DFT results

gaseous Se(vinyl)Cl, name: chloro(vinyl)selenium
functional: ωB97X-D3(BJ)
E$_{ZPE}$: 1.200 eV
harmonic wavenumber of the lowest-frequency vibration: 134 cm-1
highest harmonic frequency ω$_{max}$: 3270 cm-1

α-cristobalite SiO2(101) with 4.9 single silanols per nm², etch step (*O)3SiCl + H2O(g) → (*O)2SiCl(OH) + *OH (H2O breaking the Si-O back bond), 1.63 nm² cell
functional: HSE06-D3(BJ)//r2SCAN+rVV10
remark: not checked against measurements
adsorption energy E$_{ads}$ before reaction (negative = exothermic): -0.62 eV
energy of reaction (infinitely separated reactants to product): 0.01 eV
reaction energy from separated reactants to product at the most favorable site found: -0.07 eV

hydroxylated α-Al2O3(1-102), with 4.1 terminal OH and 4.1 bridging OH per nm², recoil ejection of OH from the surface, outward momentum normal to the surface imparted to the entire OH moiety, attached via 1 O–Al bond with its O lying 0.75 Å beneath the topmost atom, 1.22 nm² simulation cell, 0 K
functional: DFT-r2SCAN
remark: not checked against measurements
frozen-fragment dissociation energy for loss of neutral OH: 6.19 eV

the reaction CH3CHO* → CH2CHO* + H* on Cu(111)
functional: r2SCAN+rVV10//rev-vdW-DF2
remark: the same calculation in rev-vdW-DF2 missed its lab check
barrier height from the adsorbed reactant to the transition state: 0.78 eV
E$_{TS}$ − E(gas-phase reactant): 0.25 eV

amorphous InGaZnO4 of low density (5.24 g/cm³), O atom (bonded to 1 In, 1 Ga and 2 Zn at 1.84 to 2.57 Å), defect-free, quenched sample 1
functional: r2SCAN with semicore states
remark: such values missed their lab check; a learned potential made the glass
electric quadrupole coupling constant C_Q of the O-17 nucleus: 2.40 MHz

C-doped Mo(100) (one substitutional C in the topmost layer), off-site relaxation of C
functional: RPBE on rescaled rev-vdW-DF2 geometries
remark: the same calculation in rev-vdW-DF2 missed its lab check on pure metals; metastable, as the impurity lies lower away from the site
formation energy of substitutional C at the Mo site with respect to CH$_{4}$(g) − 2 H$_{2}$(g) and Mo(s): 1.25 eV
segregation energy E$_{seg}$ with respect to the same type of site at a depth of 4.6 Å (negative if this site is favoured): -2.72 eV

N$_{2}$ adsorbed on the Al-terminated Al$_{3}$Ta(110) surface
functional: optB88-vdW//rev-vdW-DF2
remark: the same calculation in rev-vdW-DF2 missed its lab check
ΔE$_{ads}$ (negative for stable adsorption): -0.14 eV
formation energy relative to NH$_{3}$(g) and H$_{2}$(g): 1.40 eV

gaseous TiCl4(NMe3), name: tetrachloro(trimethylamine)titanium
functional: binary-encounter-Bethe (BEB) theory on Hartree-Fock orbitals with an ωB97M-V threshold
remark: not checked against measurements; Hartree-Fock's electronic state may differ from DFT's
total ionisation cross section σ$_{ion}$ for 12 eV electrons: 0.453 Å²
total ionisation cross section σ$_{ion}$ for 15 eV electrons: 2.50 Å²
total ionisation cross section σ$_{ion}$ for 20 eV electrons: 8.30 Å²
total ionisation cross section σ$_{ion}$ for 30 eV electrons: 16.5 Å²
total ionisation cross section σ$_{ion}$ for 50 eV electrons: 23.5 Å²
total ionisation cross section σ$_{ion}$ for 70 eV electrons: 25.0 Å²